Computed values

[DFT-PBEsol] tetragonal LiBaGaP2 (I-4m2, #119): unit-cell edge length a = 3.964 Å, unit-cell edge length c = 13.04 Å, D_calc = 4.471 g/cc, average distance from each atom to its closest neighbor = 2.631 Å
[HSE06@PBE] GaAlN2 (P3m1), P3m1 order with 33% unlike pairs: computed band gap Eg = 4.11 eV
[WC] K2S (Fm-3m) (remark: without LO-TO splitting): maximum zone-center phonon frequency (no LO-TO splitting) = 164 cm-1
[DFT-r2SCAN] kutnahorite (CaMnC2O6), in the unit cell of CaMgC2O6: highest spin moment of any atom = 4.544 Bohr magnetons
[DFT-PBE] rhombohedral NbNi (R-3m, #166): DOS within ~0.2 eV of EF = 1.015 states/eV per atom, Fermi velocity averaged over the Fermi surface = 4.334 10⁵ m/s
[DFT-PBE] Co3NiSi8 (I4/mmm), +2% biaxial strain in the (001) plane, other dimensions held: DOS within ~0.4 eV of EF = 0.297 states/eV per atom, E_strain = 11.42 meV per atom, direction-averaged in-plane stress σip (positive for tension) = 6.872 GPa
[CHGNet 0.3.0 (machine-learned potential)] tetragonal Pb2ZrSnO6 (P4mm, #99), under an applied pressure of 7.5 GPa: V/N = 13.9 Å^3/atom
[DFT-PBE] MgZn4O5 (R3m): unit-cell edge length a = 3.272 Å, unit-cell edge length c = 39.96 Å, D_calc = 4.919 g/cc, average distance from each atom to its closest neighbor = 1.999 Å, minimum first-shell distance around Mg = 1.987 Å, largest Mg–ligand distance in the first coordination shell = 1.992 Å
[mBJ] tetragonal LiMg6CrO8 (P4/mmm, #123) (remark: doubtful): hole eff. mass (directional harmonic avg.) = 1.742 m_0
[revTPSS] NiTe2 (Pa-3) (remark: doubtful: it includes the strain energy of another functional's geometry): E_f = -0.18 eV/atom [experimental value: NiTe2 (P-3m1): formation enthalpy = -21 kcal/mol (298 K)]
[DFT-r2SCAN] monoclinic WMo3N4 (P2/m, #10): E_f = -0.43 eV/atom
[r2SCAN+D3(BJ)] Mo2Se3Te (P3m1), P3m1 order with 6% unlike pairs: unit-cell edge length a = 3.358 Å, unit-cell edge length c = 13.27 Å, D_calc = 7.129 g/cc, average distance from each atom to its closest neighbor = 2.562 Å
[DFT (LDA)] trigonal Pb3C2Ge (P3m1, #156), under an applied pressure of 2 GPa: DOS within ~0.2 eV of EF = 0.218 states/eV per atom
[DFT-PBEsol] Cu2ZnGeSe4 (I-4), -1.5% biaxial strain in the (001) plane: E_strain = 2.578 meV per atom, direction-averaged in-plane stress σip (positive for tension) = -1.254 GPa
[MACE-MPA-0 (machine-learned potential)] tetragonal ScGe2NbO8 (I-4, #82): E_f = -2.43 eV/atom
[SevenNet-l3i5 (machine-learned potential)] In2GaAs3 (Imm2), +1% biaxial strain in the (001) plane: wavenumber of the lowest-lying optical phonon at the Brillouin zone centre (negative if imaginary) = 57.55 cm-1
[PBEsol+SOC] rock-salt SrTe (Fm-3m, #225), -0.8% (001) biaxial strain: hole eff. mass (directional harmonic avg.) = 0.288 m_0
[DFT-PBE] monoclinic Hf3NiSi4 (Pm, #6): DOS within ~0.2 eV of EF = 0.454 states/eV per atom
[DFT-r2SCAN] Mo2SSe3, two-dimensional (2D) nanosheet, +1.5% equibiaxial in-plane strain (remark: doubtful): electron affinity = 4.50 eV
[DFT-r2SCAN] ReMoO6 (P4/nmm), -1.5% biaxial strain in the (001) plane: computed band gap Eg = 0.00 eV
[DFT-PBEsol] tetragonal Sr2BiTaO6 (P4/mmm, #123): V/N = 15.1 Å^3/atom
[DFT-PBE] rhombohedral HgZnSSe (R3m, #160), +3% biaxial (0001) strain at constant perpendicular cell length: E_strain = 13.34 meV per atom, direction-averaged in-plane stress σip (positive for tension) = 2.927 GPa
[SevenNet-0 (machine-learned potential)] tetragonal Fe6PtNi (P4/mmm, #123), under uniaxial strain of -0.5% in the [100] direction: V/N = 12.3 Å^3/atom
[DFT-PBEsol] WNbO4 (Cmmm), +3% biaxial strain in the (001) plane: wavenumber of the lowest-lying optical phonon at the Brillouin zone centre (negative if imaginary) = 154.5 cm-1